When a Si vacancy near the interface of SiO2 on Si(110) (4.7 Å into the Si from interface 1, at a site bonded to 4 Si) is calculated with HSE (remark: one site in one model; this method missed its lab check), the vertical level above valence band of Si (charge 0 to -1) is 1.04 eV, the relaxation energy after the vertical transition (charge 0 to -1) is 0.30 eV, the vertical level above valence band of Si (charge -1 to 0) is 0.48 eV, the relaxation energy after the vertical transition (charge -1 to 0) is 0.26 eV and the mass-weighted displacement ΔQ between the charge states (0/-1) is 4.2 amu^½ Å.